[HSE] ordered ZnTe0.5Se0.5 (space group P-4m2): B (HSE06) = 54 GPa, G_HSE06 = 26 GPa, E (HSE06) = 68 GPa, mean sound speed = 2.465 km/s, smallest directional shear modulus = 17.0 GPa
[HSE06+D3] ZrAsS (space group P4/nmm): B (HSE06) = 137 GPa, G_HSE06 = 40 GPa, E (HSE06) = 110 GPa, Pugh's ratio B/G = 3.40, smallest directional shear modulus = 6.3 GPa
[HSE06+D3] ScAgSe2 (space group P-3m1): B (HSE06) = 77 GPa, G_HSE06 = 29 GPa, E (HSE06) = 77 GPa, mean sound speed = 2.415 km/s, smallest directional shear modulus = 22.7 GPa
[HSE] Ti5BaO11 (space group P21/c): B (HSE06) = 140 GPa, G_HSE06 = 72 GPa, E (HSE06) = 184 GPa